Simulation summary

With HSE06+rVV10 on r2SCAN+rVV10 geometries, we obtain for isolated Mg atom on a suspended pristine 1T-HfS₂ monolayer (remark: the same calculation in r2SCAN+rVV10 missed its lab check; may not be converged) a binding energy (at its deepest site, against the free atom, positive if bound) of 1.19 eV and an energy relative to the free atom (at the transition state for passing through) of 2.82 eV. With RPBE on r2SCAN+rVV10 geometries, we obtain for Hf single atom on defective free-standing 1H-WSe₂ monolayer with one missing W atom (remark: the same calculation in r2SCAN+rVV10 missed its lab check) a binding energy (at its deepest site, against the free atom, positive if bound) of 11.53 eV and an energy relative to an adatom on the pristine sheet (at its deepest site) of -10.55 eV. With r2SCAN, we obtain for the In_Ag–Pt_Ag defect pair in metallic silver (Ag) (space group Fm-3m, #225) (108-site supercell, 2.78 Å apart, on lattice sites 2.90 Å apart, sharing 4 host neighbours) (remark: this method missed its lab check on indium's pairs in Cu and Ag) a binding energy (positive if they attract) of 0.124 eV. Calculations on one V atom on a substrate-free 1H-MoSe₂ single layer with an isolated Se vacancy in the upper atomic plane of Se with HSE06+rVV10 on r2SCAN+rVV10 geometries (remark: the same calculation in r2SCAN+rVV10 missed its lab check) yield a binding energy (at its deepest site, against the free atom, positive if bound) of 4.08 eV, an energy relative to the free atom (at the transition state for passing through) of -1.15 eV, an energy relative to an adatom on the pristine sheet (at its deepest site) of -2.47 eV and an energy relative to an adatom on the pristine sheet (at the transition state for passing through) of 0.45 eV. With HSE06+rVV10 on r2SCAN+rVV10 geometries, we obtain for single Na adatom on a defect-free, free-standing h-BN monolayer (remark: the same calculation in r2SCAN+rVV10 missed its lab check) a binding energy (at its deepest site, against the free atom, positive if bound) of 0.14 eV and an energy relative to the free atom (at the transition state for passing through) of 9.59 eV. With RPBE on r2SCAN+rVV10 geometries, we obtain for lone sodium adatom on suspended monolayer 1H-WS₂ with one W vacancy and its entire first S coordination shell of six atoms also vacant (remark: the same calculation in r2SCAN+rVV10 missed its lab check; the empty opening is metastable) a binding energy (at its deepest site, against the free atom, positive if bound) of 2.78 eV and an energy relative to an adatom on the pristine sheet (at its deepest site) of -2.37 eV. Calculations on single Mn atom on free-standing monolayer 1H-WS₂ with a V_WS3 vacancy complex (one W and three neighbouring S, cut from the upper face) with rev-vdW-DF2 on r2SCAN+rVV10 geometries (remark: the same calculation in r2SCAN+rVV10 missed its lab check) yield a binding energy (at its deepest site, against the free atom, positive if bound) of 4.88 eV and an energy relative to an adatom on the pristine sheet (at its deepest site) of -4.44 eV. Calculations on one Au atom on free-standing graphene with a four-atom hole (one C and its three neighbours) whose 6 rim atoms each carry one H with RPBE on r2SCAN+rVV10 geometries (remark: the same calculation in r2SCAN+rVV10 missed its lab check) yield a binding energy (at its deepest site, against the free atom, positive if bound) of 0.81 eV and an energy relative to an adatom on the pristine sheet (at its deepest site) of -1.02 eV. Calculations on the Ti_Al-C_i pair in copper dialuminide (CuAl₂) (space group I4/mcm, #140) (θ phase structure, 96-site supercell, 4.03 Å apart, sharing no host neighbours, C beside 4 Al) with PBEsol on rescaled r2SCAN geometries (remark: not checked against measurements; the interaction reaches far, so further shells and periodic images may matter) yield a binding energy (positive if they attract) of -0.231 eV. With rev-vdW-DF2 on r2SCAN+rVV10 geometries, we obtain for isolated Cr atom on a suspended pristine 1T-SnS₂ monolayer (remark: the same calculation in r2SCAN+rVV10 missed its lab check) a binding energy (at its deepest site, against the free atom, positive if bound) of 3.60 eV and an energy relative to the free atom (at the transition state for passing through) of -1.19 eV. With RPBE on r2SCAN+rVV10 geometries, we obtain for one Ca atom on free-standing graphene with a Stone-Wales defect (remark: the same calculation in r2SCAN+rVV10 missed its lab check) a binding energy (at its deepest site, against the free atom, positive if bound) of 1.44 eV, an energy relative to the free atom (at the transition state for passing through) of 6.26 eV, an energy relative to an adatom on the pristine sheet (at its deepest site) of -1.08 eV and an energy relative to an adatom on the pristine sheet (at the transition state for passing through) of 6.62 eV. Calculations on the W_Cu–F_Cu defect pair in copper (Cu) (space group Fm-3m, #225) (108-site supercell) with RPBE on rescaled r2SCAN geometries (remark: the same calculation in r2SCAN missed its lab check on indium's pairs in Cu and Ag) yield a binding energy (of the most stable configuration found, positive if they attract) of 0.175 eV. Calculations on the Co_Al-O_i pair in aluminium (Al) (space group Fm-3m, #225) (108-site supercell, 3.37 Å apart, sharing 2 host neighbours, O beside 4 Al) with PBEsol on rescaled r2SCAN geometries (remark: not checked against measurements; takes r2SCAN's k-mesh correction, which is too large for this functional; too high if the lone guest has a lower state with a moment; may not be converged with the k-mesh) yield a binding energy (positive if they attract) of 0.058 eV. With RPBE on r2SCAN+rVV10 geometries, we obtain for Au/1H-WS₂ free-standing monolayer with one S2 double vacancy, both S atoms of a column removed (one Au atom) (remark: the same calculation in r2SCAN+rVV10 missed its lab check) a binding energy (at its deepest site, against the free atom, positive if bound) of 1.52 eV, an energy relative to the free atom (at the transition state for passing through) of 3.02 eV, an energy relative to an adatom on the pristine sheet (at its deepest site) of -1.27 eV and an energy relative to an adatom on the pristine sheet (at the transition state for passing through) of 3.27 eV. Calculations on one Rh atom on free-standing monolayer 1H-MoTe2 with one Mo vacancy with rev-vdW-DF2 on r2SCAN+rVV10 geometries (remark: the same calculation in r2SCAN+rVV10 missed its lab check) yield a binding energy (at its deepest site, against the free atom, positive if bound) of 8.62 eV, an energy relative to the free atom (at the transition state for passing through) of -4.55 eV, an energy relative to an adatom on the pristine sheet (at its deepest site) of -5.24 eV and an energy relative to an adatom on the pristine sheet (at the transition state for passing through) of -1.17 eV. Calculations on the nitrogen-oxygen complex with each atom occupying its own nickel vacancy in an off-centre position in nickel monoaluminide (NiAl) (space group Pm-3m, #221) (CsCl type structure, 108-site supercell, 4.30 Å apart, on lattice sites 4.96 Å apart, sharing no host neighbours, N beside 4 Al and 1 Ni, O beside 3 Al and 1 Ni) with r2SCAN (remark: not checked against measurements; may include binding to the vacancies beside the guests; the interaction reaches far, so further shells and periodic images may matter) yield a binding energy (positive if they attract) of 0.122 eV. With HSE06+rVV10 on r2SCAN+rVV10 geometries, we obtain for a single Sr atom adsorbed on unsupported monolayer h-BN with an O-substituted B vacancy (3 rim sites occupied by O) (remark: the same calculation in r2SCAN+rVV10 missed its lab check) a binding energy (at its deepest site, against the free atom, positive if bound) of 0.60 eV, an energy relative to the free atom (at the transition state for passing through) of 3.54 eV, an energy relative to an adatom on the pristine sheet (at its deepest site) of -0.37 eV and an energy relative to an adatom on the pristine sheet (at the transition state for passing through) of 3.78 eV. With rev-vdW-DF2 on r2SCAN+rVV10 geometries, we obtain for free-standing monolayer 1T-PtSe₂ with one Pt vacancy and one adsorbed Rh atom (remark: the same calculation in r2SCAN+rVV10 missed its lab check; a much deeper state that heals the lattice may be missing; a lower state that displaces an atom of the sheet isn't counted) a binding energy (at its deepest site, against the free atom, positive if bound) of 6.32 eV and an energy relative to an adatom on the pristine sheet (at its deepest site) of -2.99 eV. With HSE06+rVV10 on r2SCAN+rVV10 geometries, we obtain for a single Cs adatom on freestanding graphene with a six-atom vacancy where one complete ring is removed (remark: the same calculation in r2SCAN+rVV10 missed its lab check) a binding energy (at its deepest site, against the free atom, positive if bound) of 3.12 eV, an energy relative to the free atom (at the transition state for passing through) of -2.68 eV, an energy relative to an adatom on the pristine sheet (at its deepest site) of -1.46 eV and an energy relative to an adatom on the pristine sheet (at the transition state for passing through) of -1.03 eV. With RPBE on r2SCAN+rVV10 geometries, we obtain for single Ru atom on free-standing monolayer 1H-WSe₂ with a V_WSe3 vacancy complex (one W and three neighbouring Se, cut from the upper face) (remark: the same calculation in r2SCAN+rVV10 missed its lab check) a binding energy (at its deepest site, against the free atom, positive if bound) of 6.50 eV, an energy relative to the free atom (at the transition state for passing through) of -5.17 eV, an energy relative to an adatom on the pristine sheet (at its deepest site) of -4.90 eV and an energy relative to an adatom on the pristine sheet (at the transition state for passing through) of -3.56 eV. With rev-vdW-DF2 on r2SCAN+rVV10 geometries, we obtain for a single Ti atom on unsupported monolayer hexagonal BN with a six-atom ring hole passivated by 6 H, one per rim atom (remark: the same calculation in r2SCAN+rVV10 missed its lab check) a binding energy (at its deepest site, against the free atom, positive if bound) of 0.94 eV and an energy relative to an adatom on the pristine sheet (at its deepest site) of -0.03 eV. Calculations on single Mg atom on freestanding 1T-TiS₂ monolayer with one S vacancy in the top S layer with HSE06+rVV10 on r2SCAN+rVV10 geometries (remark: the same calculation in r2SCAN+rVV10 missed its lab check; a site away from the opening is lower) yield a binding energy (at its deepest site, against the free atom, positive if bound) of 2.39 eV and an energy relative to an adatom on the pristine sheet (at its deepest site) of -0.05 eV. With HSE06+rVV10 on r2SCAN+rVV10 geometries, we obtain for In/1H-MoS₂ free-standing monolayer with one S2 double vacancy, both S atoms of a column removed (one In atom) (remark: the same calculation in r2SCAN+rVV10 missed its lab check) a binding energy (at its deepest site, against the free atom, positive if bound) of 2.78 eV, an energy relative to the free atom (at the transition state for passing through) of 0.72 eV, an energy relative to an adatom on the pristine sheet (at its deepest site) of -1.30 eV and an energy relative to an adatom on the pristine sheet (at the transition state for passing through) of 2.21 eV. With r2SCAN+rVV10 on rev-vdW-DF2 geometries, we obtain for Y single atom + V_S(top) in free-standing 1H-TaS₂ monolayer (remark: this method missed its lab check; noisy, as this method makes the sheet falsely magnetic) a binding energy (at its deepest site, against the free atom, positive if bound) of 5.97 eV, an energy relative to the free atom (at the transition state for passing through) of -2.56 eV, an energy relative to an adatom on the pristine sheet (at its deepest site) of 0.55 eV and an energy relative to an adatom on the pristine sheet (at the transition state for passing through) of 3.96 eV.